Q: What does DFT-r2SCAN give for Ba4MnGa2S6F4 (Cmce)?
A: The vibrational free energy (50 K) is 34 meV/atom, the vibrational free energy (100 K) is 30 meV/atom, the vibrational free energy (200 K) is 11 meV/atom, the vibrational free energy (298 K) is -18 meV/atom, the vibrational free energy (600 K) is -149 meV/atom and the vibrational free energy (1000 K) is -382 meV/atom.

Task: estimate the r2SCAN+rVV10 result for BaCaMgAs2 (Cmc21).
Answer: vibrational free energy (50 K) 28 meV/atom, vibrational free energy (100 K) 23 meV/atom, vibrational free energy (200 K) 2 meV/atom, vibrational free energy (298 K) -30 meV/atom, vibrational free energy (600 K) -173 meV/atom and vibrational free energy (1000 K) -422 meV/atom

Q: What does DFT-r2SCAN give for CsCl-type YIn?
A: The vibrational free energy (50 K) is 18 meV/atom, the vibrational free energy (100 K) is 11 meV/atom, the vibrational free energy (200 K) is -17 meV/atom, the vibrational free energy (298 K) is -58 meV/atom, the vibrational free energy (600 K) is -226 meV/atom and the vibrational free energy (1000 K) is -510 meV/atom.

Q: What does r2SCAN+rVV10 give for Rb2NaPaTe4 (P2/m)?
A: The vibrational free energy (50 K) is 15 meV/atom, the vibrational free energy (100 K) is 6 meV/atom, the vibrational free energy (200 K) is -26 meV/atom, the vibrational free energy (298 K) is -71 meV/atom, the vibrational free energy (600 K) is -252 meV/atom and the vibrational free energy (1000 K) is -552 meV/atom.

Q: What does r2SCAN+U give for SrMnSi2O6 (C2/c)?
A: The vibrational free energy (50 K) is 82 meV/atom, the vibrational free energy (100 K) is 81 meV/atom, the vibrational free energy (200 K) is 73 meV/atom, the vibrational free energy (298 K) is 59 meV/atom, the vibrational free energy (600 K) is -19 meV/atom and the vibrational free energy (1000 K) is -174 meV/atom.

Q: What does DFT-r2SCAN give for MnCu7 (Fm-3m)?
A: The vibrational free energy (50 K) is 31 meV/atom, the vibrational free energy (100 K) is 28 meV/atom, the vibrational free energy (200 K) is 10 meV/atom, the vibrational free energy (298 K) is -18 meV/atom, the vibrational free energy (600 K) is -148 meV/atom and the vibrational free energy (1000 K) is -381 meV/atom.

Task: estimate the DFT-r2SCAN result for BaGaTaO5 (C2/c).
Answer: vibrational free energy (50 K) 63 meV/atom, vibrational free energy (100 K) 61 meV/atom, vibrational free energy (200 K) 50 meV/atom, vibrational free energy (298 K) 31 meV/atom, vibrational free energy (600 K) -63 meV/atom and vibrational free energy (1000 K) -243 meV/atom

Task: estimate the DFT-r2SCAN result for Fe3Al2Si3 (P-1).
Answer: vibrational free energy (50 K) 58 meV/atom, vibrational free energy (100 K) 57 meV/atom, vibrational free energy (200 K) 50 meV/atom, vibrational free energy (298 K) 34 meV/atom, vibrational free energy (600 K) -51 meV/atom and vibrational free energy (1000 K) -222 meV/atom

Q: What does DFT-r2SCAN give for Tm2Cu2O5 (Pna21)?
A: The vibrational free energy (50 K) is 58 meV/atom, the vibrational free energy (100 K) is 56 meV/atom, the vibrational free energy (200 K) is 45 meV/atom, the vibrational free energy (298 K) is 26 meV/atom, the vibrational free energy (600 K) is -70 meV/atom and the vibrational free energy (1000 K) is -254 meV/atom.

Q: What does DFT-r2SCAN give for SrMg5P4 (P-3m1)?
A: The vibrational free energy (50 K) is 42 meV/atom, the vibrational free energy (100 K) is 40 meV/atom, the vibrational free energy (200 K) is 27 meV/atom, the vibrational free energy (298 K) is 4 meV/atom, the vibrational free energy (600 K) is -107 meV/atom and the vibrational free energy (1000 K) is -314 meV/atom.

Q: What does DFT-r2SCAN give for CuTh2(PO4)3 (C2/c)?
A: The vibrational free energy (50 K) is 85 meV/atom, the vibrational free energy (100 K) is 83 meV/atom, the vibrational free energy (200 K) is 73 meV/atom, the vibrational free energy (298 K) is 56 meV/atom, the vibrational free energy (600 K) is -27 meV/atom and the vibrational free energy (1000 K) is -190 meV/atom.

Q: What does r2SCAN+rVV10 give for K2LiTiAs2 (Ibam)?
A: The vibrational free energy (50 K) is 31 meV/atom, the vibrational free energy (100 K) is 27 meV/atom, the vibrational free energy (200 K) is 8 meV/atom, the vibrational free energy (298 K) is -22 meV/atom, the vibrational free energy (600 K) is -157 meV/atom and the vibrational free energy (1000 K) is -396 meV/atom.

Task: estimate the r2SCAN+rVV10 result for Bi3InTe6 (R3m).
Answer: vibrational free energy (50 K) 14 meV/atom, vibrational free energy (100 K) 4 meV/atom, vibrational free energy (200 K) -30 meV/atom, vibrational free energy (298 K) -76 meV/atom, vibrational free energy (600 K) -263 meV/atom and vibrational free energy (1000 K) -570 meV/atom

Task: estimate the DFT-r2SCAN result for Cd2V2O7 (C2/m).
Answer: vibrational free energy (50 K) 67 meV/atom, vibrational free energy (100 K) 64 meV/atom, vibrational free energy (200 K) 52 meV/atom, vibrational free energy (298 K) 32 meV/atom, vibrational free energy (600 K) -64 meV/atom and vibrational free energy (1000 K) -247 meV/atom

Task: estimate the r2SCAN+rVV10 result for C4H4CdN10 (Pbcn).
Answer: vibrational free energy (50 K) 175 meV/atom, vibrational free energy (100 K) 174 meV/atom, vibrational free energy (200 K) 169 meV/atom, vibrational free energy (298 K) 159 meV/atom, vibrational free energy (600 K) 109 meV/atom and vibrational free energy (1000 K) 1 meV/atom

Q: What does DFT-r2SCAN give for thomsenolite (NaCaAlF6·H2O)?
A: The vibrational free energy (50 K) is 101 meV/atom, the vibrational free energy (100 K) is 100 meV/atom, the vibrational free energy (200 K) is 91 meV/atom, the vibrational free energy (298 K) is 75 meV/atom, the vibrational free energy (600 K) is -8 meV/atom and the vibrational free energy (1000 K) is -170 meV/atom.

Q: What does DFT-r2SCAN give for Ag2BiAlS4 (Pmn21)?
A: The vibrational free energy (50 K) is 32 meV/atom, the vibrational free energy (100 K) is 26 meV/atom, the vibrational free energy (200 K) is 3 meV/atom, the vibrational free energy (298 K) is -31 meV/atom, the vibrational free energy (600 K) is -177 meV/atom and the vibrational free energy (1000 K) is -429 meV/atom.

Q: What does DFT-r2SCAN give for KZn4SbO7 (P63mc)?
A: The vibrational free energy (50 K) is 60 meV/atom, the vibrational free energy (100 K) is 58 meV/atom, the vibrational free energy (200 K) is 46 meV/atom, the vibrational free energy (298 K) is 27 meV/atom, the vibrational free energy (600 K) is -70 meV/atom and the vibrational free energy (1000 K) is -254 meV/atom.

Q: What does DFT-r2SCAN give for antiperovskite Sm3InN?
A: The vibrational free energy (50 K) is 28 meV/atom, the vibrational free energy (100 K) is 23 meV/atom, the vibrational free energy (200 K) is -1 meV/atom, the vibrational free energy (298 K) is -35 meV/atom, the vibrational free energy (600 K) is -183 meV/atom and the vibrational free energy (1000 K) is -438 meV/atom.

Q: What does r2SCAN+U give for pyrochlore Lu2V2O7 (Fd-3m)?
A: The vibrational free energy (50 K) is 61 meV/atom, the vibrational free energy (100 K) is 59 meV/atom, the vibrational free energy (200 K) is 48 meV/atom, the vibrational free energy (298 K) is 28 meV/atom, the vibrational free energy (600 K) is -67 meV/atom and the vibrational free energy (1000 K) is -250 meV/atom.

Q: What does DFT-r2SCAN give for KLuS2 (R-3m)?
A: The vibrational free energy (50 K) is 32 meV/atom, the vibrational free energy (100 K) is 28 meV/atom, the vibrational free energy (200 K) is 9 meV/atom, the vibrational free energy (298 K) is -20 meV/atom, the vibrational free energy (600 K) is -153 meV/atom and the vibrational free energy (1000 K) is -388 meV/atom.

Task: estimate the DFT-r2SCAN result for LaAu (Cmcm).
Answer: vibrational free energy (50 K) 13 meV/atom, vibrational free energy (100 K) 3 meV/atom, vibrational free energy (200 K) -32 meV/atom, vibrational free energy (298 K) -79 meV/atom, vibrational free energy (600 K) -268 meV/atom and vibrational free energy (1000 K) -579 meV/atom

Q: What does r2SCAN+U+rVV10 give for LiCrBr4 (P2/m)?
A: The vibrational free energy (50 K) is 29 meV/atom, the vibrational free energy (100 K) is 25 meV/atom, the vibrational free energy (200 K) is 4 meV/atom, the vibrational free energy (298 K) is -28 meV/atom, the vibrational free energy (600 K) is -169 meV/atom and the vibrational free energy (1000 K) is -414 meV/atom.

Task: estimate the r2SCAN+U result for MgMnTeO6 (P312).
Answer: vibrational free energy (50 K) 79 meV/atom, vibrational free energy (100 K) 78 meV/atom, vibrational free energy (200 K) 73 meV/atom, vibrational free energy (298 K) 61 meV/atom, vibrational free energy (600 K) -10 meV/atom and vibrational free energy (1000 K) -156 meV/atom

Task: estimate the DFT-r2SCAN result for KAl(CO3)(OH)2 (Cmcm).
Answer: vibrational free energy (50 K) 140 meV/atom, vibrational free energy (100 K) 139 meV/atom, vibrational free energy (200 K) 132 meV/atom, vibrational free energy (298 K) 120 meV/atom, vibrational free energy (600 K) 55 meV/atom and vibrational free energy (1000 K) -78 meV/atom

Task: estimate the DFT-r2SCAN result for Sc3As2S (Immm).
Answer: vibrational free energy (50 K) 37 meV/atom, vibrational free energy (100 K) 35 meV/atom, vibrational free energy (200 K) 20 meV/atom, vibrational free energy (298 K) -4 meV/atom, vibrational free energy (600 K) -122 meV/atom and vibrational free energy (1000 K) -337 meV/atom

Task: estimate the DFT-r2SCAN result for garnet-type Ca3Ga2Ge3O12.
Answer: vibrational free energy (50 K) 72 meV/atom, vibrational free energy (100 K) 71 meV/atom, vibrational free energy (200 K) 64 meV/atom, vibrational free energy (298 K) 49 meV/atom, vibrational free energy (600 K) -29 meV/atom and vibrational free energy (1000 K) -188 meV/atom

Q: What does DFT-r2SCAN give for ZnCr5S8 (I-4m2)?
A: The vibrational free energy (50 K) is 46 meV/atom, the vibrational free energy (100 K) is 44 meV/atom, the vibrational free energy (200 K) is 32 meV/atom, the vibrational free energy (298 K) is 11 meV/atom, the vibrational free energy (600 K) is -93 meV/atom and the vibrational free energy (1000 K) is -290 meV/atom.

Q: What does DFT-r2SCAN give for NaCa3RuO6 (R-3c)?
A: The vibrational free energy (50 K) is 60 meV/atom, the vibrational free energy (100 K) is 59 meV/atom, the vibrational free energy (200 K) is 50 meV/atom, the vibrational free energy (298 K) is 33 meV/atom, the vibrational free energy (600 K) is -55 meV/atom and the vibrational free energy (1000 K) is -229 meV/atom.

Task: estimate the DFT-r2SCAN result for Fe2Co3 (I4/mmm).
Answer: vibrational free energy (50 K) 43 meV/atom, vibrational free energy (100 K) 41 meV/atom, vibrational free energy (200 K) 30 meV/atom, vibrational free energy (298 K) 10 meV/atom, vibrational free energy (600 K) -96 meV/atom and vibrational free energy (1000 K) -293 meV/atom

Task: estimate the DFT-r2SCAN result for IrN2 (P21/c).
Answer: vibrational free energy (50 K) 98 meV/atom, vibrational free energy (100 K) 98 meV/atom, vibrational free energy (200 K) 93 meV/atom, vibrational free energy (298 K) 83 meV/atom, vibrational free energy (600 K) 23 meV/atom and vibrational free energy (1000 K) -106 meV/atom

Task: estimate the DFT-r2SCAN result for six-layer hexagonal BaRuO3.
Answer: vibrational free energy (50 K) 53 meV/atom, vibrational free energy (100 K) 51 meV/atom, vibrational free energy (200 K) 38 meV/atom, vibrational free energy (298 K) 17 meV/atom, vibrational free energy (600 K) -86 meV/atom and vibrational free energy (1000 K) -279 meV/atom